Task: estimate the r2SCAN and PBEsol+U result for CuAl2Cr3Se8 (R3m, rhombohedral).
Answer: elastic constant C11 136 GPa, elastic constant C12 53.6 GPa, elastic constant C13 47.4 GPa, elastic constant C33 145 GPa, elastic constant C44 36.1 GPa and elastic constant C14 8.8 GPa

Q: What does r2SCAN+rVV10 and r2SCAN give for Hg3BeTe4 (P-43m, cubic)?
A: The elastic constant C11 is 61.3 GPa, the elastic constant C12 is 40.3 GPa and the elastic constant C44 is 23.9 GPa.

Task: estimate the r2SCAN result for KH2PO3S (Cm, monoclinic).
Answer: elastic constant C44 11.0 GPa, elastic constant C55 15.8 GPa, elastic constant C66 24.0 GPa, elastic constant C15 1.5 GPa, elastic constant C25 -3.3 GPa and elastic constant C35 3.3 GPa

Task: estimate the r2SCAN result for CaInGaF6 (P312, trigonal).
Answer: elastic constant C11 68.1 GPa, elastic constant C12 51.7 GPa, elastic constant C13 22.6 GPa, elastic constant C33 27.0 GPa, elastic constant C44 9.0 GPa and elastic constant C15 3.3 GPa

Q: What does r2SCAN+rVV10 and r2SCAN give for ZrSeS (P3m1)?
A: The elastic constant C11 is 130 GPa, the elastic constant C12 is 26.9 GPa, the elastic constant C13 is 9.0 GPa, the elastic constant C33 is 36.9 GPa, the elastic constant C44 is 10.3 GPa and the elastic constant C14 is -3.0 GPa.

Q: What does r2SCAN+rVV10 and r2SCAN give for AgInSiSe4 (I-4, tetragonal)?
A: The elastic constant C11 is 55.1 GPa, the elastic constant C12 is 28.5 GPa, the elastic constant C13 is 31.4 GPa, the elastic constant C33 is 51.9 GPa, the elastic constant C44 is 25.7 GPa and the elastic constant C66 is 28.3 GPa.

Task: estimate the r2SCAN result for CsClO3 (R3m).
Answer: elastic constant C11 35.6 GPa, elastic constant C12 12.8 GPa, elastic constant C13 12.1 GPa, elastic constant C33 21.8 GPa, elastic constant C44 9.8 GPa and elastic constant C14 -2.1 GPa

Task: estimate the r2SCAN result for BeSiAsP (I212121, orthorhombic).
Answer: elastic constant C44 84.6 GPa, elastic constant C55 84.8 GPa and elastic constant C66 84.0 GPa

Task: estimate the r2SCAN result for sodalite-type Na4Ga3Ge3O12Cl.
Answer: elastic constant C11 75.7 GPa, elastic constant C12 46.9 GPa and elastic constant C44 26.4 GPa

Task: estimate the r2SCAN result for Sn3GeO5 (P21).
Answer: elastic constant C46 1.7 GPa

Q: What does r2SCAN give for Ba5(BO3)3Br (C2221, orthorhombic)?
A: The elastic constant C44 is 21.2 GPa, the elastic constant C55 is 18.2 GPa and the elastic constant C66 is 17.6 GPa.

Task: estimate the r2SCAN result for NaLa2(CO3)3F (P-6m2).
Answer: elastic constant C11 177 GPa, elastic constant C12 86.0 GPa, elastic constant C13 50.6 GPa, elastic constant C33 161 GPa and elastic constant C44 24.6 GPa

Q: What does r2SCAN+U and HSE06 give for KVO(PO4) (P212121, orthorhombic)?
A: The elastic constant C44 is 25.4 GPa, the elastic constant C55 is 23.0 GPa and the elastic constant C66 is 24.0 GPa.

Q: What does r2SCAN give for 2H-AlP?
A: The elastic constant C11 is 164 GPa, the elastic constant C12 is 61.6 GPa, the elastic constant C13 is 44.1 GPa, the elastic constant C33 is 186 GPa and the elastic constant C44 is 41.0 GPa.

Q: What does r2SCAN give for monoclinic Cu2SiS3?
A: The elastic constant C46 is 12.6 GPa.

Q: What does r2SCAN give for K3MnCrO8 (R3m, rhombohedral)?
A: The elastic constant C11 is 48.5 GPa, the elastic constant C12 is 20.7 GPa, the elastic constant C13 is 19.1 GPa, the elastic constant C33 is 66.0 GPa, the elastic constant C44 is 16.1 GPa and the elastic constant C14 is -1.3 GPa.